First-principles data

Task: estimate the rVV10 result for TaN2F4 [P-1] (-1.5% uniaxial strain along [001]).
Answer: a 3.447 Å, b-axis lattice constant 4.613 Å, nearest-neighbor distance averaged over all atoms 1.726 Å, minimum first-shell distance around N 1.104 Å and maximum first-shell bond length around nitrogen 1.104 Å